First-principles data

Formula & Space group & Case & Functional & Result \\
\hline
Ni & Fm-3m, #225 & Ni-site Cr impurity at the edge dislocation (b = 1/2⟨110⟩), Burgers vector 1/2⟨110⟩, line along ⟨112⟩, glide plane (111), one defect per 8.7 Å of line & RPBE & distance from Cr to its nearest atom (at the core) 2.43 Å; Löwdin charge of Cr (at the core) 0.26 e; distance of its best site from the core's centre 1.2 Å; excess Voronoi volume of its best site in the clean core 5.1 % \\
Si & Fd-3m & interstitial Cr at the 90° Shockley partial, Burgers vector 1/6⟨112⟩, line along ⟨110⟩, glide plane (111), core structure: glide set, with the double-period reconstruction, one defect per 15.4 Å of line & DFT-r2SCAN & distance from Cr to its nearest atom (at the core, charge +1) 2.55 Å; Löwdin charge of Cr (at the core, charge +1) 0.78 e; Hirshfeld moment of Cr (at the core, charge +1) 3.84 μB; distance of its best site from the core's centre (charge +1) 1.7 Å; excess Voronoi volume of its best site in the clean core (charge +1) 3.1 % \\
Rh & Fm-3m, #225 & Rh-site Cr impurity at the edge dislocation (b = 1/2⟨110⟩), Burgers vector 1/2⟨110⟩, line along ⟨112⟩, glide plane (111), one defect per 9.3 Å of line & DFT-PBEsol & distance from Cr to its nearest atom (in the bulk) 2.63 Å; Löwdin charge of Cr (in the bulk) 0.39 e; Hirshfeld moment of Cr (in the bulk) 0.74 μB \\
W & Im-3m, #229 & W-site Cr impurity at the edge dislocation (b = 1/2⟨111⟩), Burgers vector 1/2⟨111⟩, line along ⟨112⟩, glide plane (110), one defect per 7.7 Å of line & DFT-PBEsol & distance from Cr to its nearest atom (at the core) 2.38 Å; Löwdin charge of Cr (at the core) 0.29 e; distance of its best site from the core's centre 0.7 Å; excess Voronoi volume of its best site in the clean core -3.0 % \\
GaAs & F-43m, #216 & Cr_Ga substitutional defect at a 30° Shockley partial with As core, Burgers vector 1/6⟨112⟩, line along ⟨110⟩, glide plane (111), core structure: glide set, with its core atoms paired along the line, one defect per 16.0 Å of line & DFT-r2SCAN & distance from Cr to its nearest atom (at the core, charge -1) 2.49 Å; Löwdin charge of Cr (at the core, charge -1) 0.82 e; Hirshfeld moment of Cr (at the core, charge -1) 3.68 μB; distance of its best site from the core's centre (charge -1) 2.2 Å; excess Voronoi volume of its best site in the clean core (charge -1) 8.0 % \\
Ru & P63/mmc & Cr on Ru's site at the prismatic ⟨a⟩ edge dislocation, Burgers vector 1/3⟨11-20⟩, line along [0001], glide plane (1-100), one defect per 8.5 Å of line & DFT-PBEsol & distance from Cr to its nearest atom (in the bulk) 2.6 Å; Löwdin charge of Cr (in the bulk) 0.34 e \\